According to r2SCAN, a neutral gallium antisite on the aluminum site (GaAl) (site 2 of 3) in Al5As6Ga [P-4m2] (48-atom cell) has a 50th-percentile optical transition energy of 4.806 eV. According to PBEsol, a germanium dopant on a silicon site (GeSi) in 2H-CSi [P63mc] (1 in 24) has a 50th-percentile optical transition energy of 7.075 eV. According to DD-RSH-CAM, Ca3TeC3 [P-6m2] has a 50th-percentile optical transition energy of 6.085 eV. According to HSE06, Cu4Te4Ti [I-42m] has a 50th-percentile optical transition energy of 3.884 eV. According to mBEEF, O12Se4TeTi [P-1] has a 50th-percentile optical transition energy of 6.284 eV. At the r2SCAN level, Bi4YIn3O12 [P1] shows a 50th-percentile optical transition energy of 6.602 eV and a mixing energy relative to BiInO3 and BiYO3 in the Pna21 structure of 3.414 meV/atom. According to HSE06, AgScSeSrTe2 [Cmc21] has a 50th-percentile optical transition energy of 4.646 eV. At the PBEsol level, zinc-blende NSc shows a 50th-percentile optical transition energy of 5.546 eV. According to HSE06, CrO6Sc2 [I-42m] has a 50th-percentile optical transition energy of 7.331 eV. According to r2SCAN, Cu2InS6Sn2Y [C2] has a 50th-percentile optical transition energy of 4.161 eV and a mixing energy relative to YCuSnS3 and InCuSnS3 in the Ama2 structure of 3.232 meV/atom. According to MN12-SX, Ca2MgV2O8 [R-3m] has a 50th-percentile optical transition energy of 9.287 eV. At the r2SCAN level, a mercury dopant on a cadmium site (HgCd) in CdF6Rb2Zn [Fm-3m] (1 in 4) shows a 50th-percentile optical transition energy of 14.59 eV. According to HSE06, Al3Ba2H3RaSi3 [R3] has a 50th-percentile optical transition energy of 3.567 eV and a mixing energy relative to RaAlSiH and BaAlSiH in the P3m1 structure of 1.930 meV/atom. According to TASK, a lead dopant on a germanium site (PbGe) in Ge3N8Si3 [P-6] (1 in 6) has a 50th-percentile optical transition energy of 10.45 eV. At the r2SCAN level, rock-salt BrK [Fm-3m] shows a 50th-percentile optical transition energy of 9.862 eV. According to r2SCAN, AlCu2InS4 [Fmm2] has a 50th-percentile optical transition energy of 5.701 eV. At the ωB97X level, Ba4S5Sn [I4/m] shows a 50th-percentile optical transition energy of 10.67 eV. According to rev-vdW-DF2, AsMg2SbSe6 [R3] has a 50th-percentile optical transition energy of 3.340 eV and a mixing energy relative to MgSbSe3 and MgAsSe3 in the R-3 structure of 2.011 meV/atom. At the LC-ωPBE level, Cs2CuAuCl6 [I4/mmm] shows a 50th-percentile optical transition energy of 10.21 eV. At the r2SCAN level, Ag2CuTe4V [P-42m] shows a 50th-percentile optical transition energy of 2.993 eV. At the HSE06+BSE level, wurtzite BeSe [P63mc] shows a 50th-percentile optical transition energy of 6.237 eV. According to GW (G0W0@r²SCAN), BaCuLaS3 [Cmcm] has a 50th-percentile optical transition energy of 6.455 eV. According to TASK, cubic diamond (C) has a 50th-percentile optical transition energy of 12.25 eV. At the BEEF-vdW level, Rh2P2SeS [P21] shows a 50th-percentile optical transition energy of 2.945 eV and a mixing energy relative to RhPSe and RhPS in the P213 structure of 14.25 meV/atom.